Simulation summary

NH3-assisted H2O2 oxidation of the Si-Si bond of the Si model cluster SiH(OH)2-SiH3 in aqueous solution, extra explicit H2O: 3, etchant: 1 M and preassociated, oxidation: multistep; PBE0-D3(BJ)/SMD//B3LYP-D4 (remark: this method missed its lab check); Gibbs energy of activation at 25 °C taken as the largest increase from the reactants or any preceding minimum: 42.4 kJ/mol; decadic logarithm of the Eyring–Polanyi rate per bond in s⁻¹ at 25 °C with the pre-formed etchant complex at 1 mol dm⁻³: 5.4
the aqueous cleavage of the Sc-O bond of Sc(OH)F(H2O)-OSc(OH)2(H2O) (a cluster model of Sc2O3) by HCl, 3 further explicit waters, etchant at 1 mol/L, its parts already together, a path on which the metal first binds the new group; LC-ωPBE-D3(BJ)/SMD//B3LYP-D4 (remark: this method missed its lab check; the metal has fewer neighbors than in many solids, so may react far more easily than its film; the metal may hold too few waters; ωB97M-V's barriers on metals are below measured ones; forms with a further bridge, which can be much lower, were left out); Gibbs energy of activation at 25 °C taken as the largest increase from the reactants or any preceding minimum: 50.9 kJ/mol; decadic logarithm of the Eyring–Polanyi rate per bond in s⁻¹ at 25 °C with the pre-formed etchant complex at 1 mol dm⁻³: 3.9
aqueous wet-etch step in which two HF together break the Ti-O bond of the TiO2 model Ti(OH)3-OTi(OH)3, 3 extra explicit H2O, [etchant] = 1 M (pre-associated), not the lowest path found, metal first coordinates the incoming group; ωB97M-V/SMD//B3LYP-D4 (remark: this method missed its lab check; the metal has fewer neighbors than in many solids, so may react far more easily than its film; the metal may hold too few waters; ωB97M-V's barriers on metals are below measured ones; forms with a further bridge, which can be much lower, were left out); Gibbs energy of activation at 25 °C taken as the largest increase from the reactants or any preceding minimum: 54.4 kJ/mol
the aqueous cleavage of the In-As bond of In(OH)2(H2O)-AsH2 (a cluster model of InAs) by acid hydrolysis with H3O⁺, 4 further explicit waters, etchant at 1 mol/L, hydrolysis; ωB97M-V/C-PCM//B3LYP-D4 (remark: this method missed its lab check; the metal has fewer neighbors than in many solids, so may react far more easily than its film; the metal may hold too few waters; ωB97M-V's barriers on metals are below measured ones); Gibbs energy of activation at 25 °C taken as the largest increase from the reactants or any preceding minimum: 113.0 kJ/mol; log10 of the Eyring rate constant per bond (s⁻¹) at 25 °C and 1 M etchant: -7.0
the aqueous cleavage of the Si-C bond of Si(OH)3-CH2F (a cluster model of a low-k film, as made or after a plasma) by water, 3 further explicit waters, in pure water, an alternative to the lowest path found, associative path; DLPNO-CCSD(T)/CBS//B3LYP-D4 plus ωB97M-V/SMD solvation (remark: this method missed its lab check); Gibbs energy of activation at 25 °C taken as the largest increase from the reactants or any preceding minimum: 189.8 kJ/mol
Ge-Si bond breaking by HF(aq) in SiGe modeled as a Ge(SiH3)(OH)2-SiH3 cluster, direct reaction in 1 M etchant without forming an adduct, 2 extra explicit solvent waters; PBE0-D3(BJ)/SMD//B3LYP-D4 (remark: this method missed its lab check; ωB97M-V's barriers for Ge and SiGe are far above those from measured etch rates); Gibbs energy of activation at 25 °C taken as the largest increase from the reactants or any preceding minimum: 157.2 kJ/mol; log10 of the Eyring rate constant per bond (s⁻¹) at 25 °C and 1 M etchant: -14.7
the aqueous cleavage of the Si-O bond of Si(OSiH3)(OH)2-OSiH3 (a cluster model of SiO2) by F⁻, 6 further explicit waters, etchant at 1 mol/L, associative path; PBE0-D3(BJ)/SMD//B3LYP-D4 (remark: this method missed its lab check); Gibbs energy of activation at 25 °C taken as the largest increase from the reactants or any preceding minimum: 59.4 kJ/mol; log10 of the Eyring rate constant per bond (s⁻¹) at 25 °C and 1 M etchant: 2.4
H3O⁺-assisted aqueous reaction of HF with the low-k SiOCH model cluster Si(OSiH3)2(OH)-CH3 that breaks the Si–C bond, 1 M pre-complexed etchant, +3 explicit H2O, associative route; ωB97M-V/C-PCM//B3LYP-D4 (remark: this method missed its lab check); Gibbs energy of activation at 25 °C taken as the largest increase from the reactants or any preceding minimum: 164.9 kJ/mol; decadic logarithm of the Eyring–Polanyi rate per bond in s⁻¹ at 25 °C with the pre-formed etchant complex at 1 mol dm⁻³: -16.1
the aqueous cleavage of the Zn-O bond of Zn(OH)(H2O)2-OZn(OH)(H2O)2 (a cluster model of an oxide of In, Ga, Zn or Sn, such as IGZO or ITO) by H2SO4, 3 further explicit waters, etchant at 1 mol/L, its parts already together, a path on which the metal first binds the new group; PBE0-D3(BJ)/SMD//B3LYP-D4 (remark: this method missed its lab check; the metal has fewer neighbors than in many solids, so may react far more easily than its film; the metal may hold too few waters; ωB97M-V's barriers on metals are below measured ones; forms with a further bridge, which can be much lower, were left out); Gibbs energy of activation at 25 °C taken as the largest increase from the reactants or any preceding minimum: 26.0 kJ/mol; decadic logarithm of the Eyring–Polanyi rate per bond in s⁻¹ at 25 °C with the pre-formed etchant complex at 1 mol dm⁻³: 8.2
aqueous cleavage of the B-N bond of B(NH2)(OH)-NHB(NH2)2 (a cluster model of boron nitride) by water, associative reaction in pure water with 3 more waters included explicitly; r2SCAN-D4/SMD//B3LYP-D4 (remark: this method missed its lab check); Gibbs energy of activation at 25 °C taken as the largest increase from the reactants or any preceding minimum: 69.2 kJ/mol; common logarithm of the transition-state theory (TST) rate per bond per second in pure water at 25 °C: 0.7
wet-chemical oxidation by aqueous ClO⁻ of the Si-H bond in SiH3-H, concerted oxidation pathway, an alternative to the lowest one located, 3 additional explicit waters, etchant concentration 1 mol/L; ωB97M-V/SMD//B3LYP-D4 (remark: this method missed its lab check; only the oxidant's O transfer was searched, and its Cl transfer may be much faster); Gibbs energy of activation at 25 °C taken as the largest increase from the reactants or any preceding minimum: 98.3 kJ/mol
rupture of the Si–N linkage of SiF3–N(SiH3)2 (a molecular model of silicon nitride) on reaction with the F⁻ ion in water, 1 extra explicit H2O, etchant concentration 1 mol/L, stepwise via adduct; ωB97M-V/C-PCM//B3LYP-D4 (remark: this method missed its lab check; with so few waters the barrier may be far off; ωB97M-V's Si-N barriers are far below those from measured etch rates); Gibbs energy of activation at 25 °C taken as the largest increase from the reactants or any preceding minimum: 70.1 kJ/mol; log10 of the Eyring rate constant per bond (s⁻¹) at 25 °C and 1 M etchant: 0.5